DFT results

Q: What does r²SCAN ΔSCF on r²SCAN+rVV10 geometries give for a surface Ta atom (bonded to 5 N, and to F of the adsorbate; 0.5 Å below the adsorbate-free surface's top heavy atom; one of 2 alike) beside reacted CF2 (split into C (on N and Ta) and 2 × F (on Ta)) on clean cubic TaN(100) in a distorted geometry (coverage 0.65 per nm²) (remark: its lab check passed, but had no case like this; the thin slab distorts; the surface is metastable, as it has a lower form; the slab is probably too thin, so it may be 0.4 eV off; other products may be lower)?
A: The Ta 4f7/2 relative binding energy (substrate line set to zero) is 0.33 eV, the Ta 4f7/2 core-level shift excluding final-state screening, relative to the same line of the substrate is 0.22 eV and the ΔBE_final(Ta 4f7/2) vs. substrate peak is 0.11 eV.

Q: What does PBEsol ΔSCF on r²SCAN+rVV10 geometries give for a Ta atom (in C10H31N5Ta; bonded to 5 N, and to O of the surface) of reacted Ta(NMe2)5 (turned into C10H31N5Ta (with H from the slab, on O)) on hydroxylated monoclinic ZrO2(-111) surface (4.5 bridging OH/nm²) (coverage 0.75 per nm²) (remark: not checked against measurements; other products may be lower; less sure for a transition metal in a compound)?
A: The Ta 4f7/2 CLS relative to Ta with 5 N neighbors in gaseous Ta(N(CH3)2)5 is 0.05 eV.